Computed values

- methylated amorphous SiO2 as a model for SiOCH, with 2.8 Si–CH3 nm⁻² and 1.4 OH nm⁻², reaction O-[C3H9Si]* + AlCl3 → O-AlCl2* + [C3H9Si]Cl at a full inhibitor layer of (dimethylamino)trimethylsilane (bound by SiMe3(NMe2) + H* → SiC3H9* + C2H7N; 0.7 per nm²), 1.45 nm² cell, gas at 10 Pa: transition-state theory on ωB97M-V//r²SCAN+rVV10 (remark: not checked against measurements; one patch of a glass that a learned potential made; the slab may have a lower form; with estimated vibrations) log10 of net reaction events per site per second at 150 °C, disregarding competing reactions -3.1, log10 of net reaction events per site per second at 250 °C, disregarding competing reactions -2.1, log10 of net reaction events per site per second at 350 °C, disregarding competing reactions -1.9